| formula | space group | case | experiment | theory | remark | result |
|---|---|---|---|---|---|---|
| ordered Zn₀.₂₅Cd₀.₇₅SbP | P1 | - | - | MACE-MPA-0 (machine-learned potential) | - | ΔH_f 0.02 eV/atom |
| ordered Ga₀.₇₅Al₀.₂₅As₀.₅Sb₀.₅ | Pmm2 | - | - | r2SCAN meta-GGA | without LO-TO splitting | highest-frequency Γ mode without LO–TO splitting 355 cm⁻¹ |
| calcium hafnate (CaHfO₃) | R3c | - | - | PBEsol0 | - | atomic volume 12.7 Å^3/atom |
| FePt₂Ni | P4/mmm | - | a = 3.871, c = 3.635 Å (ferronickelplatinum), density 15.39 g/cm³ (ferronickelplatinum, calculated from X-ray cell) | r2SCAN meta-GGA | - | length of lattice vector a 3.856 angstrom; lattice constant c 3.638 angstrom; volumetric mass density 15.49 g/cm3; average nearest-neighbor distance ⟨d_NN⟩ 2.651 angstrom |
| ordered In₀.₂Ga₀.₈Sb | I-4 | - | - | r2SCAN meta-GGA | - | electron effective mass m* 0.02 mₑ |
| TiCu₂Al | Fm-3m | ε_[110] = +1.5%, uniaxial | - | HISS | without LO-TO splitting | highest-frequency Γ mode without LO–TO splitting 309 cm⁻¹ |
| LaPdGe₂Si | I4mm | under biaxial strain of -2% in the (100) plane | - | DFT (PBEsol) | - | mean density of states in a window of roughly ±0.2 eV centred on E_F 0.277 states/eV per atom; mean in-plane normal stress in the tension-positive convention -3.284 GPa |
| ordered Zr₀.₅Ti₀.₅NiGe₂ | P4mm | at 10 GPa | - | PET-OMat-S (machine-learned potential) | without LO-TO splitting | highest-frequency Γ mode without LO–TO splitting 298 cm⁻¹ |
| ordered Cs₂Sr₂As₀.₅P₀.₅Bi | I4mm | - | - | GW (G0W0@HSE06) | - | calculated minimum direct energy gap 1.609 eV |
| Sr2NiAgSi6 | Amm2 | - | - | HISS | - | calculated bandgap energy 0.00 eV |
| ordered Mg₀.₂₅Zn₀.₇₅S₀.₇₅Se₀.₂₅ | Amm2 | under biaxial strain of -3% in the (001) plane | - | DFT-LDA | - | atomic volume 19.9 Å^3/atom |
| ordered Mg₀.₇₅Hg₀.₂₅S | Cmmm | - | - | PBEsol+D3 | - | ΔH_f -1.20 eV/atom |